DFT results

A (010)-oriented surface of cesium peroxide (CsO) (space group Immm) (film thickness 6.4 Å) was studied in DFT (PBEsol), where its surface energy per unit area equals 0.16 J/m².

In experiments on ZrC (Fm-3m), the mean surface energy is 0.9 J/m². the cubic zirconium carbide (110) surface (film thickness 11.6 Å) was studied in DFT-LDA (remark: doubtful: it includes the strain energy of another functional's geometry), where its surface energy per unit area equals 3.66 J/m².

Within DFT (PBEsol), the OsSbSe (001) surface (space group P2_1/c) (film thickness 5.9 Å) is found to have a surface energy per unit area of 1.20 J/m².

In the lab, HfC (phase not stated) shows a mean surface energy of 1.825 J/m² (1773 K, multiphase equilibrium). Within DFT (PBE), the rock salt hafnium carbide (110) surface (film thickness 9.7 Å) (remark: doubtful: it includes the strain energy of another functional's geometry) is found to have a surface energy per unit area of 3.65 J/m².

Within DFT-LDA, the Ge4TiV (110) surface (space group F222) (film thickness 4.3 Å) (remark: doubtful: it includes the strain energy of another functional's geometry) is found to have a surface energy per unit area of 1.30 J/m².

Experimentally, MgO (Fm-3m) has a mean surface energy of 1 J/m² (298 K, in vacuum or inert gas). the B3 magnesium oxide (110) surface (film thickness 8.2 Å) was studied in MACE-MPA-0 (machine-learned potential), where its surface energy per unit area equals 1.39 J/m².

Within CHGNet 0.3.0 (machine-learned potential), the NiPtSi2 (100) surface (space group Pmn2_1) (film thickness 7.0 Å) is found to have a surface energy per unit area of 0.91 J/m².

the N2TaW (11-20) surface (space group P-6m2) (film thickness 7.2 Å) was studied in DFT (PBEsol), where its surface energy per unit area equals 2.50 J/m².